Calculated properties

[rev-vdW-DF2] Ni(cyclo-CCHCHCHCH)(NO)(ads) on Ni(111) (remark: a ligand is bound by another atom than usual): intramolecular N–O bond length of the adsorbed species = 1.30 Å
[r2SCAN] amorphous mixed oxide of indium, gallium and zinc in the atomic proportions 2:1:3, Zn atom (bonded to 4 O at 1.88 to 2.17 Å), defect-free, quenched sample 2 (remark: such values missed their lab check; a learned potential made the glass): ⁶⁷Zn C_Q = -32.2 MHz, η_Q = 0.72
[DD-RSH-CAM] rhombohedral YOF (R-3m), Ga on Y's site (remark: this charge state isn't settled): d_NN(Ga–O) at q = -2 = 2.24 Å, Ga off-site displacement, q = -2 = 0.12 Å
[ωB97X-D3(BJ)] gaseous Ru(C2H5)F4: electric dipole moment = 3.40 D
[rev-vdW-DF2] the reaction Ni(CH2CCH2)(Cp)* → Ni(Cp)* + CH2CCH2* on Si-terminated NiSi2(111) (remark: this method missed its lab check; the barrier may be far too high, as the path may not begin at the reactant's lowest pose): energy barrier for the surface reaction from the adsorbed initial state = 0.58 eV
[r2SCAN+rVV10] perovskite-type SrHfO₃, (001) film at +3% biaxial strain, space group Pnma (remark: not checked against measurements): O contribution to the valence band maximum = 0.95, normalised weight w_Hf at the conduction band edge = 0.81, normalised weight w_Sr at the conduction band edge = 0.13, normalised weight w_O at the conduction band edge = 0.06
[r2SCAN with semicore states] amorphous mixed oxide of indium, gallium and zinc in the atomic proportions 1:3:2, Ga atom (bonded to 5 O at 1.85 to 2.03 Å), defect-free, quenched sample 7 (remark: such values missed their lab check; a learned potential made the glass): ⁷¹Ga quadrupolar coupling constant C_Q = 5.6 MHz
[rev-vdW-DF2] Cu in place of one Ir atom in the top plane of the stepped Ir(211) surface: Cu height above the topmost atoms of the clean surface = 0.00 Å, displacement Δr of Cu from its nominal lattice site = 0.00 Å, nearest-neighbor Cu–Ir distance = 2.62 Å, Bader charge of the copper atom = 0.23 e, greatest distance moved by a host atom = 0.05 Å